Simulation summary

[PBEsol ΔSCF on r²SCAN+rVV10 geometries] hydroxylated alpha-phase Al2O3 (0001) with 15.3 × 10¹⁴ bridging OH groups per cm², Si atom (in a molecule with no bond to the surface; bonded to 2 N and 2 C) of intact adsorbed SiMe2(NMe2)2, coverage 0.73 per nm² (remark: not checked against measurements): Si 2p3/2 XPS peak shift in binding energy, referenced to the Si site bonded to 2 N and 2 C in SiMe2(NMe2)2 gas = -0.40 eV
[r²SCAN+rVV10] amorphous HfO2 with 6.7 F per nm², C atom (bonded to 3 H and C; one of 2 alike) of intact adsorbed acetylacetone (enol), coverage 0.84 per nm² (remark: one small patch, and a learned potential made the glass; the surface is metastable, as it has a lower form): bond length d(C-H) = 1.09 Å, r(C-C) = 1.48 Å, height relative to the topmost heavy atom of the surface before adsorption = 0.1 Å